First-principles data

perovskite barium stannate by r2SCAN meta-GGA → optical dielectric constant entering the Fröhlich polaron model 4.35, static dielectric constant used in the polaron calculation 18.3, average LO phonon energy 58 meV